First-principles data

r2SCAN+rVV10 run on thallium monochloride (space group Cmcm, #63) finished: fraction of thallium s states at the valence band edge = 37 %
DFT (r2SCAN) run on UNi (space group Fd-3m, #227) finished: incompressibility = 180 GPa